Computed values

| Crystal | Space group | System | Method | Remark | Result | experiment |
|---|---|---|---|---|---|---|
| NaCd2GaSe2S2 | Fmm2 | - | N12 | - | ⟨ε_∞⟩ 5.633; static refractive index n(0) averaged over directions 2.373 | - |
| BiSbGeO5 | Cm | - | PBEsol | - | ⟨ε_∞⟩ 5.324; static refractive index n(0) averaged over directions 2.308 | - |
| 4H-SnS2 | P63mc | - | DD-r²SCANH | - | calculated min. direct gap 2.621 eV | SnS2 (CdI2 type, P-3m1): smallest direct gap 2.88 eV (single crystal, forbidden direct transitions, optical absorption) |
| BiSbNb2O8 | Cm | - | r2SCAN | doubtful | hole effective mass (harmonic mean over directions) 2.824 m0 | - |
| PdCu4 | I4/m | uniaxial [001] strain of +2.25% | HSE06 | - | density of electronic states g(E) within roughly 0.2 eV on either side of the Fermi level 0.247 states/eV per atom; strain energy 1.449 meV/atom; uniaxial normal stress (compression negative) 1.679 GPa | - |
| In2CuGa3O6 | C2/m | -3% biaxial strain in the (001) plane | MACE-MPA-0 (machine-learned potential) | without LO-TO splitting | highest Γ-point phonon frequency 624 cm^-1 | - |
| FePdNi4 | F-43m | - | r2SCAN | - | bulk modulus 196 GPa | - |
| PtPd2Cd | P4/mmm | - | HSE06 | - | c13 157.1 GPa; c33 186.4 GPa; c44 82.34 GPa; Hill-averaged Poisson ratio 0.383; aggregate compressional wave velocity V_P 4.019 km s⁻¹; aggregate shear-wave velocity V_S 1.751 km s⁻¹ | - |